With r²SCAN+rVV10, we obtain for Bi_Te (site 3 of 3) in trigonal TiPt2Se3Te3 [P3m1] (substituted fraction x = 1/12) (remark: doubtful: the cells may be in different spin or electronic states, so their differences needn't come from the stated change) a near-Fermi-level density of states (DOS, window half-width ≈ 0.4 eV) of 0.395 states/eV per atom, a spin polarisation in the vicinity of the Fermi level of 29.81 %, a total magnetic moment per cell of 1.317 μ_B and a maximum atom-resolved spin moment of 0.488 μ_B.